Calculations on SrZr4N6 (P2/m) with r2SCANh yield a calculated band gap of 2.23 eV.

With BEEF-vdW, on RPBE's structures, we obtain for the (001) face of TiGeSb (P4/nmm, tetragonal) (slab: large) an adsorption energy of Cl by BEEF-vdW of -0.68 eV.

Calculations on Cs2TiTe3 (C2/m, monoclinic) with hybrid DFT (HSE06) yield a calculated band gap of 1.44 eV.

Calculations on MoRhSi2 (P21, monoclinic) with DFT (r2SCAN) yield a volume of 13.7 Å³ per atom.